Simulation summary

HSE06 predicts that O vacancy near the amorphous HfO₂/amorphous In₃GaZn₂O₈ interface (within non-crystalline In₃GaZn₂O₈, 6.4 Å from interface no. 1) (remark: one site in one model; one charge is only metastable; a lower structure may be missing; this method missed its lab check) has a (+2/+1) charge transition level above the a-In₃GaZn₂O₈ VBM of 3.74 eV. HSE06 predicts that near-interfacial H_i defect in an a-Al₂O₃/a-In₃GaZn₂O₈ stack (site in a-In₃GaZn₂O₈ at 6.8 Å from interface no. 2, bound to 1 O in the +1 state and to 1 In plus 1 Zn in the -1 state) (remark: one site in one model; one charge is only metastable; this method missed its lab check) has a (+1/-1) charge transition level above the a-In₃GaZn₂O₈ VBM of 3.51 eV, a conduction band minimum of amorphous In₃GaZn₂O₈ minus the (+1/-1) charge transition level of -1.24 eV, a (+1/-1) charge transition level above the a-Al₂O₃ VBM of 3.97 eV and a conduction band minimum of amorphous Al₂O₃ minus the (+1/-1) charge transition level of 1.47 eV.